Calculated properties

| Crystal | Space group | Case | Functional | Magnetic moment [μB/atom] |
|---|---|---|---|---|
| Cr2SbTe | P-6m2 | +2.4% biaxial strain in the (0001) plane, other dimensions held | HSE06 hybrid DFT | 1.75 |